With HSE06 on r²SCAN geometries, we obtain for an In atom (bonded to 5 O; 3.24 Å from the defect) at an O vacancy holding one H (charge +1; as H on metal; the missing O was bonded to 2 In and 1 Ga; nearest metals Ga at 1.8 Å, In at 2.1 Å, In at 2.6 Å, In at 3.2 Å and In at 3.7 Å) in amorphous indium gallium zinc oxide with an atomic ratio of In:Ga:Zn = 3:1:1 (remark: such values missed their lab check, which had only other elements; a learned potential made the glass) a C_Q (e²qQ/h) of ¹¹⁵In of -173 MHz.
With r2SCAN, we obtain for an In atom (bonded to 6 O; to 5 O without the defect; 3.42 Å from the defect) at an O vacancy holding two H (charge +2; as one H on metal and a hydroxyl; the missing O was bonded to 4 Zn; nearest metals Zn at 1.9 Å, Zn at 1.9 Å, Zn at 2.1 Å, Zn at 3.2 Å and Zn at 3.4 Å) in amorphous In-Zn oxide (In:Zn = 1:3) (remark: such values missed their lab check, which had only other elements; a learned potential made the glass) a C_Q (e²qQ/h) of ¹¹⁵In of -221 MHz and an electric field gradient asymmetry parameter of 0.80.
Calculations on an In atom (bonded to 6 O at 2.12 to 2.28 Å) in amorphous indium gallium zinc oxide with an atomic ratio of In:Ga:Zn = 1:2:1 (defect-free, quenched sample 7) with r2SCAN (remark: such values missed their lab check, which had only other elements; a learned potential made the glass) yield a C_Q (e²qQ/h) of ¹¹⁵In of 140 MHz and an electric field gradient asymmetry parameter of 0.54.
With r2SCAN, we obtain for an In atom (bonded to 6 O at 2.12 to 2.60 Å) in amorphous indium gallium zinc oxide with an atomic ratio of In:Ga:Zn = 4:1:1 (defect-free, quenched sample 5) (remark: such values missed their lab check, which had only other elements; a learned potential made the glass) a C_Q (e²qQ/h) of ¹¹⁵In of -193 MHz and an electric field gradient asymmetry parameter of 0.50.
With r2SCAN, we obtain for an In atom (bonded to 6 O; 3.61 Å from the defect) at interstitial H (charge -1; as H on metal; nearest metals In at 1.7 Å, Ga at 2.3 Å, Ga at 2.7 Å, Ga at 2.9 Å and Ga at 3.0 Å) in amorphous oxide of In and Ga in the atomic ratio 1:5 (remark: such values missed their lab check, which had only other elements; a learned potential made the glass; usually not the lowest form at this charge; includes a lasting rearrangement of the glass) a C_Q (e²qQ/h) of ¹¹⁵In of -154 MHz and an electric field gradient asymmetry parameter of 0.09.
Calculations on an In atom (with a share of the trapped electrons; neighbours O at 2.17, 2.21, 2.34, 2.51 and 2.58 Å; nearest metal In at 3.06 Å; 2.91 Å from the defect) at interstitial H (charge -1; as a hydroxyl; nearest metals In at 2.3 Å, Zn at 2.4 Å, In at 2.5 Å, In at 2.7 Å and In at 2.9 Å) in amorphous indium gallium zinc oxide with an atomic ratio of In:Ga:Zn = 10:1:1 with r2SCAN (remark: such values missed their lab check, which had only other elements; a learned potential made the glass; it may ionize in a larger cell; metals trap two of the electrons, and in HSE06 such forms are almost never as stable as charge +1; includes a lasting rearrangement of the glass; the sign means little, as η is near 1) yield a C_Q (e²qQ/h) of ¹¹⁵In of -292 MHz and an electric field gradient asymmetry parameter of 0.97.
With HSE06 on r²SCAN geometries, we obtain for an In atom (neighbours O at 2.04, 2.15, 2.17, 2.21 and 2.27 Å; nearest metal Ga at 2.97 Å; 2.4 Å from the defect) at an O vacancy (charge +2; the missing O was bonded to 2 In and 1 Ga; nearest metals In at 2.3 Å, Ga at 2.3 Å, In at 2.4 Å, Ga at 3.2 Å and In at 3.4 Å) in amorphous In-Ga oxide (In:Ga = 3:1) (remark: such values missed their lab check, which had only other elements; a learned potential made the glass; includes a lasting rearrangement of the glass) a C_Q (e²qQ/h) of ¹¹⁵In of 366 MHz and an electric field gradient asymmetry parameter of 0.57.
Calculations on an In atom (bonded to 6 O at 2.10 to 2.23 Å) in amorphous oxide of In and Zn in the atomic ratio 5:1 (defect-free, quenched sample 4) with HSE06 on r²SCAN geometries (remark: such values missed their lab check, which had only other elements; a learned potential made the glass; the sign means little, as η is near 1) yield a C_Q (e²qQ/h) of ¹¹⁵In of 108 MHz.
Calculations on an In atom (bonded to 4 O; 3.86 Å from the defect) at interstitial H (charge -1; as a hydroxyl; nearest metals Zn at 2.6 Å, Ga at 2.7 Å, In at 2.7 Å, In at 2.7 Å and Zn at 3.1 Å) in amorphous indium gallium zinc oxide with an atomic ratio of In:Ga:Zn = 2:1:1 with r2SCAN (remark: such values missed their lab check, which had only other elements; a learned potential made the glass; it may ionize in a larger cell; metals trap two of the electrons, and in HSE06 such forms are almost never as stable as charge +1) yield a C_Q (e²qQ/h) of ¹¹⁵In of 156 MHz and an electric field gradient asymmetry parameter of 0.87.
With HSE06 on r²SCAN geometries, we obtain for an In atom (bonded to 6 O; 2.95 Å from the defect) at an O vacancy holding one H (charge +1; as H on metal; the missing O was bonded to 4 In; nearest metals In at 1.9 Å, In at 2.1 Å, In at 2.4 Å, In at 2.6 Å and In at 3.3 Å) in amorphous oxide of In and Zn in the atomic ratio 2:1 (remark: such values missed their lab check, which had only other elements; a learned potential made the glass) a C_Q (e²qQ/h) of ¹¹⁵In of 220 MHz.
Calculations on an In atom (bonded to 5 O at 2.09 to 2.33 Å) in amorphous In-Ga oxide (In:Ga = 2:1) (defect-free, quenched sample 4) with HSE06 on r²SCAN geometries (remark: such values missed their lab check, which had only other elements; a learned potential made the glass) yield a C_Q (e²qQ/h) of ¹¹⁵In of 411 MHz.
Calculations on an In atom (bonded to 5 O; 2.65 Å from the defect) at interstitial H (charge -1; as a hydroxyl; nearest metals Ga at 2.5 Å, In at 2.7 Å, In at 2.8 Å, In at 3.0 Å and Ga at 3.0 Å) in amorphous indium gallium zinc oxide with an atomic ratio of In:Ga:Zn = 2:3:1 with r2SCAN (remark: such values missed their lab check, which had only other elements; a learned potential made the glass; it may ionize in a larger cell; metals trap two of the electrons, and in HSE06 such forms are almost never as stable as charge +1; the sign means little, as η is near 1) yield a C_Q (e²qQ/h) of ¹¹⁵In of 197 MHz and an electric field gradient asymmetry parameter of 0.90.
With LAK on r²SCAN geometries, we obtain for an In atom (neighbours O at 2.16, 2.18, 2.19, 2.25, 2.29 and 2.46 Å; H at 2.11 Å; nearest metal In at 3.15 Å; 2.11 Å from the defect) at interstitial H (charge -1; as H on metal; nearest metals In at 2.1 Å, In at 2.2 Å, In at 2.4 Å, In at 2.5 Å and In at 3.2 Å) in amorphous In2O3 (remark: such values missed their lab check, which had only other elements; a learned potential made the glass; usually not the lowest form at this charge; includes a lasting rearrangement of the glass) a C_Q (e²qQ/h) of ¹¹⁵In of 156 MHz and an electric field gradient asymmetry parameter of 0.62.
With HSE06 on r²SCAN geometries, we obtain for an In atom (bonded to 5 O; 3.18 Å from the defect) at an O vacancy holding two H (charge +2; as one H on metal and a hydroxyl; the missing O was bonded to 2 In and 1 Zn; nearest metals Zn at 1.9 Å, In at 2.0 Å, In at 2.0 Å, In at 3.2 Å and Zn at 3.9 Å) in amorphous oxide of In and Zn in the atomic ratio 1:2 (remark: such values missed their lab check, which had only other elements; a learned potential made the glass) a C_Q (e²qQ/h) of ¹¹⁵In of -200 MHz.
Calculations on an In atom (bonded to 5 O; 3.66 Å from the defect) at an O vacancy holding two H (charge +2; as one H on metal and a hydroxyl; the missing O was bonded to 2 In and 2 Zn; nearest metals In at 1.9 Å, Zn at 2.1 Å, Zn at 2.2 Å, In at 2.6 Å and Zn at 3.7 Å) in amorphous indium gallium zinc oxide with an atomic ratio of In:Ga:Zn = 5:1:3 with HSE06 on r²SCAN geometries (remark: such values missed their lab check, which had only other elements; a learned potential made the glass) yield a C_Q (e²qQ/h) of ¹¹⁵In of -151 MHz.
Calculations on an In atom (bonded to 5 O at 2.03 to 2.37 Å) in amorphous indium gallium zinc oxide with an atomic ratio of In:Ga:Zn = 3:2:1 (defect-free, quenched sample 3) with HSE06 on r²SCAN geometries (remark: such values missed their lab check, which had only other elements; a learned potential made the glass) yield a C_Q (e²qQ/h) of ¹¹⁵In of 190 MHz.
With HSE06 on r²SCAN geometries, we obtain for an In atom (bonded to 6 O; 2.58 Å from the defect) at an O vacancy with one H 2.1 Å away (charge -1; as H on metal; the missing O was bonded to 3 In; the metals nearest to the vacant site are In at 1.8 Å, In at 2.1 Å, In at 2.5 Å, In at 3.7 Å and In at 3.7 Å) in amorphous indium gallium zinc oxide with an atomic ratio of In:Ga:Zn = 3:1:2 (remark: such values missed their lab check, which had only other elements; a learned potential made the glass; the structure isn't a minimum in HSE06; it may ionize in a larger cell; metals trap two of the electrons, and in HSE06 such forms are almost never as stable as charge +1) a C_Q (e²qQ/h) of ¹¹⁵In of -287 MHz.
With LAK on r²SCAN geometries, we obtain for an In atom (bonded to 6 O; 3.64 Å from the defect) at an O vacancy holding one H (charge +1; as H on metal; the missing O was bonded to 2 In and 2 Zn; nearest metals Zn at 1.9 Å, In at 2.1 Å, Zn at 2.6 Å, In at 3.0 Å and In at 3.6 Å) in amorphous In-Zn oxide (In:Zn = 1:1) (remark: such values missed their lab check, which had only other elements; a learned potential made the glass) a C_Q (e²qQ/h) of ¹¹⁵In of 56 MHz.
Calculations on an In atom (bonded to 5 O; 2.79 Å from the defect) at interstitial H (charge -1; as a hydroxyl; nearest metals Zn at 2.5 Å, In at 2.7 Å, In at 2.8 Å, In at 3.0 Å and Zn at 3.1 Å) in amorphous indium gallium zinc oxide with an atomic ratio of In:Ga:Zn = 2:1:2 with LAK on r²SCAN geometries (remark: such values missed their lab check, which had only other elements; a learned potential made the glass; metals trap two of the electrons, and in HSE06 such forms are almost never as stable as charge +1; includes a lasting rearrangement of the glass) yield a C_Q (e²qQ/h) of ¹¹⁵In of 282 MHz.
Calculations on an In atom (bonded to 5 O and 1 H; to 6 O without the defect; 2.02 Å from the defect) at an O vacancy with one H 4.3 Å away (charge -1; as H on metal; the missing O was bonded to 2 In and 2 Zn; the metals nearest to the vacant site are In at 1.7 Å, Zn at 1.9 Å, Zn at 2.0 Å, Zn at 2.6 Å and Zn at 3.3 Å) in amorphous In-Ga-Zn oxide (In:Ga:Zn = 1:1:2) with LAK on r²SCAN geometries (remark: such values missed their lab check, which had only other elements; a learned potential made the glass; it may ionize in a larger cell; metals trap two of the electrons, and in HSE06 such forms are almost never as stable as charge +1; includes a lasting rearrangement of the glass) yield a C_Q (e²qQ/h) of ¹¹⁵In of 198 MHz.
Calculations on an In atom (bonded to 6 O at 2.07 to 2.35 Å) in amorphous indium gallium zinc oxide with an atomic ratio of In:Ga:Zn = 5:1:6 (defect-free, quenched sample 5) with HSE06 on r²SCAN geometries (remark: such values missed their lab check, which had only other elements; a learned potential made the glass) yield a C_Q (e²qQ/h) of ¹¹⁵In of -219 MHz.
With LAK on r²SCAN geometries, we obtain for an In atom (bonded to 5 O; 3.07 Å from the defect) at interstitial H (charge -1; as a hydroxyl; nearest metals In at 2.5 Å, In at 2.5 Å, In at 2.5 Å, Ga at 2.9 Å and Ga at 3.1 Å) in amorphous oxide of In and Ga in the atomic ratio 1:2 (remark: such values missed their lab check, which had only other elements; a learned potential made the glass; metals trap two of the electrons, and in HSE06 such forms are almost never as stable as charge +1; includes a lasting rearrangement of the glass) a C_Q (e²qQ/h) of ¹¹⁵In of -250 MHz.
Calculations on an In atom (bonded to 6 O at 2.15 to 2.28 Å) in amorphous indium gallium zinc oxide with an atomic ratio of In:Ga:Zn = 1:4:1 (defect-free, quenched sample 4) with r2SCAN (remark: such values missed their lab check, which had only other elements; a learned potential made the glass) yield a C_Q (e²qQ/h) of ¹¹⁵In of 72 MHz and an electric field gradient asymmetry parameter of 0.71.
Calculations on an In atom (bonded to 6 O; 3.65 Å from the defect) at an O vacancy holding one H (charge +1; as H on metal; the missing O was bonded to 2 In and 1 Ga; nearest metals In at 2.1 Å, In at 2.3 Å, Ga at 2.7 Å, Zn at 3.0 Å and Ga at 3.2 Å) in amorphous indium gallium zinc oxide with an atomic ratio of In:Ga:Zn = 2:1:3 with r2SCAN (remark: such values missed their lab check, which had only other elements; a learned potential made the glass; includes a lasting rearrangement of the glass) yield a C_Q (e²qQ/h) of ¹¹⁵In of 149 MHz and an electric field gradient asymmetry parameter of 0.66.